non-crystalline In-Ga oxide of metal composition In:Ga = 1:1, 15 O atoms (those within 4 Å of the defect) at an O vacancy with one H 2.5 Å away (charge -1; as H on metal; the missing O was bonded to 3 In; the metals nearest to the vacant site are In at 1.6 Å, In at 1.9 Å, In at 2.2 Å, Ga at 3.2 Å and In at 3.5 Å) by r²SCAN (remark: not checked against measurements; a learned potential made the glass; metals trap two of the electrons, and in HSE06 such forms are almost never as stable as charge +1; without the cell's charged background, about 0.2 eV higher per unit of positive charge) => average O 1s XPS binding-energy shift (initial-state approximation, referenced to the same atoms without the defect) -0.09 eV
non-crystalline In–Ga–Zn oxide with [In]:[Ga]:[Zn] = 1:1:2, 19 O atoms (those within 4 Å of the defect) at an O vacancy with one H 3.7 Å away (charge -1; as H on metal; the missing O was bonded to 2 Ga and 1 Zn; the metals nearest to the vacant site are Zn at 1.4 Å, In at 1.9 Å, Zn at 2.3 Å, Ga at 3.0 Å and Zn at 3.3 Å) by r²SCAN (remark: not checked against measurements; a learned potential made the glass; metals trap two of the electrons, and in HSE06 such forms are almost never as stable as charge +1; without the cell's charged background, about 0.2 eV higher per unit of positive charge) => average O 1s XPS binding-energy shift (initial-state approximation, referenced to the same atoms without the defect) -0.09 eV
non-crystalline In-Zn oxide of metal composition In:Zn = 2:1, 15 O atoms (those within 4 Å of the defect) at an O vacancy with one H 2.7 Å away (charge -1; as H on metal; the missing O was bonded to 3 In and 1 Zn; the metals nearest to the vacant site are In at 1.5 Å, In at 2.1 Å, Zn at 2.2 Å, In at 2.4 Å and In at 3.7 Å) by r²SCAN (remark: not checked against measurements; a learned potential made the glass; it may ionize in a larger cell; metals trap two of the electrons, and in HSE06 such forms are almost never as stable as charge +1; without the cell's charged background, about 0.2 eV higher per unit of positive charge) => average O 1s XPS binding-energy shift (initial-state approximation, referenced to the same atoms without the defect) -0.05 eV
amorphous In-Ga-Zn oxide (In:Ga:Zn = 1:4:1), 14 non-hydroxyl O atoms (those within 4 Å of the defect) at interstitial H (charge -1; as a hydroxyl; nearest metals Zn at 2.4 Å, Ga at 2.5 Å, In at 2.6 Å, Zn at 2.7 Å and Zn at 2.7 Å) by r²SCAN (remark: not checked against measurements; a learned potential made the glass; it may ionize in a larger cell; metals trap two of the electrons, and in HSE06 such forms are almost never as stable as charge +1; without the cell's charged background, about 0.2 eV higher per unit of positive charge) => average O 1s XPS binding-energy shift (initial-state approximation, referenced to the same atoms without the defect) -0.09 eV
non-crystalline In–Ga–Zn oxide with [In]:[Ga]:[Zn] = 2:1:3, 14 O atoms (those within 4 Å of the defect) at an O vacancy holding one H (charge +1; as H on metal; the missing O was bonded to 1 In, 1 Ga and 1 Zn; nearest metals Zn at 1.9 Å, In at 2.2 Å, In at 3.0 Å, Zn at 3.1 Å and Zn at 3.1 Å) by r²SCAN (remark: not checked against measurements; a learned potential made the glass; includes a lasting rearrangement of the glass; without the cell's charged background, about 0.2 eV higher per unit of positive charge) => average O 1s XPS binding-energy shift (initial-state approximation, referenced to the same atoms without the defect) 0.06 eV
amorphous Ga-Zn oxide (Ga:Zn = 1:1), 17 O atoms (those within 4 Å of the defect) at an O vacancy holding two H (charge 0; as two H on metals; the missing O was bonded to 2 Ga and 1 Zn; nearest metals Ga at 1.7 Å, Ga at 2.9 Å, Ga at 3.1 Å, Zn at 3.6 Å and Ga at 3.7 Å) by r²SCAN (remark: not checked against measurements; a learned potential made the glass; includes a lasting rearrangement of the glass) => average O 1s XPS binding-energy shift (initial-state approximation, referenced to the same atoms without the defect) 0.11 eV
amorphous Ga-Zn oxide (Ga:Zn = 2:1), 12 O atoms (those within 4 Å of the defect) at an O vacancy (charge +2; the missing O was bonded to 2 Ga and 1 Zn; nearest metals Ga at 2.3 Å, Zn at 2.3 Å, Ga at 2.4 Å, Ga at 3.1 Å and Ga at 3.4 Å) by r²SCAN (remark: not checked against measurements; a learned potential made the glass; without the cell's charged background, about 0.2 eV higher per unit of positive charge) => average O 1s XPS binding-energy shift (initial-state approximation, referenced to the same atoms without the defect) 0.38 eV
amorphous Ga-Zn oxide (Ga:Zn = 1:2), 11 O atoms (those within 4 Å of the defect) at an O vacancy (charge +2; the missing O was bonded to 1 Ga and 2 Zn; nearest metals Zn at 1.9 Å, Ga at 2.2 Å, Zn at 2.6 Å, Ga at 3.2 Å and Ga at 3.9 Å) by r²SCAN (remark: not checked against measurements; a learned potential made the glass; includes a lasting rearrangement of the glass; without the cell's charged background, about 0.2 eV higher per unit of positive charge) => average O 1s XPS binding-energy shift (initial-state approximation, referenced to the same atoms without the defect) 0.30 eV
non-crystalline In-Ga oxide of metal composition In:Ga = 2:1, 11 O atoms (those within 4 Å of the defect) at interstitial H (charge -1; as H on metal; nearest metals Ga at 1.7 Å, In at 1.9 Å, Ga at 3.0 Å, In at 3.2 Å and In at 3.4 Å) by r²SCAN (remark: not checked against measurements; a learned potential made the glass; the structure isn't a minimum in HSE06; usually not the lowest form at this charge; without the cell's charged background, about 0.2 eV higher per unit of positive charge) => average O 1s XPS binding-energy shift (initial-state approximation, referenced to the same atoms without the defect) -0.22 eV
non-crystalline In–Ga–Zn oxide with [In]:[Ga]:[Zn] = 3:2:1, 13 O atoms (those within 4 Å of the defect) at interstitial H (charge -1; as H on metal; nearest metals In at 1.8 Å, Ga at 2.5 Å, Zn at 2.7 Å, In at 3.0 Å and Ga at 3.1 Å) by r²SCAN (remark: not checked against measurements; a learned potential made the glass; usually not the lowest form at this charge; without the cell's charged background, about 0.2 eV higher per unit of positive charge) => average O 1s XPS binding-energy shift (initial-state approximation, referenced to the same atoms without the defect) -0.20 eV
non-crystalline In–Ga–Zn oxide with [In]:[Ga]:[Zn] = 3:1:1, 12 O atoms (those within 4 Å of the defect) at interstitial H (charge -1; as H on metal; nearest metals Ga at 1.8 Å, In at 1.9 Å, Zn at 3.0 Å, In at 3.4 Å and In at 3.4 Å) by r²SCAN (remark: not checked against measurements; a learned potential made the glass; usually not the lowest form at this charge; without the cell's charged background, about 0.2 eV higher per unit of positive charge) => average O 1s XPS binding-energy shift (initial-state approximation, referenced to the same atoms without the defect) -0.15 eV
non-crystalline In-Zn oxide of metal composition In:Zn = 1:2, 11 O atoms (those within 4 Å of the defect) at interstitial H (charge -1; as H on metal; nearest metals Zn at 1.6 Å, In at 1.8 Å, Zn at 2.4 Å, Zn at 2.9 Å and Zn at 3.1 Å) by r²SCAN (remark: not checked against measurements; a learned potential made the glass; usually not the lowest form at this charge; without the cell's charged background, about 0.2 eV higher per unit of positive charge) => average O 1s XPS binding-energy shift (initial-state approximation, referenced to the same atoms without the defect) -0.18 eV